{"formula": "BeZnSn₂As₄", "sg": "I-4", "xc": "HSE06 hybrid DFT", "theoretical Eg (direct) [eV]": 1.15}